First-principles data

| Crystal | System | Method | Remark | Isotropic ¹¹⁹Sn hyperfine coupling constant A_iso [MHz] | ¹¹⁹Sn dipolar hyperfine coupling T (A∥ = a_iso + 2T) [MHz] |
|---|---|---|---|---|---|
| rutile tin dioxide | Al atom occupying a Sn lattice site (AlSn), charge 0, spin 1/2, about C2v symmetry, nucleus: Sn with 6 O at 2.07 to 2.10 Å, 3.67 Å from the atom with the most spin, mean of 2 alike | r2SCAN on HSE06 geometries | the isotropic part lacks core polarization | 42.6 | -0.41 |